Computed values

C$_{20}$H$_{15}$NO$_{3}$ (P$\bar{1}$) by r2SCAN+rVV10 -> n(C 2p) per atom summed over filled states 2.8, normalized first moment of the occupied C 2p projected density of states about the VBM -5.13 eV, n(H 1s) per atom summed over filled states 0.7, normalized first moment of the occupied H 1s projected density of states about the VBM -6.25 eV, n(O 2p) per atom summed over filled states 4.6, normalized first moment of the occupied O 2p projected density of states about the VBM -4.73 eV
Ca4La2As3O2 (I4/mmm) by r2SCAN -> n(La 5d) per atom summed over filled states 1.9, La 5d-band center vs. E$_{F}$ (occupied states) -3.02 eV, n(La 4f) per atom summed over filled states 0.2, La 4f-band center vs. E$_{F}$ (occupied states) -2.95 eV, n(As 4s) per atom summed over filled states 1.7, As 4s-band center vs. E$_{F}$ (occupied states) -10.90 eV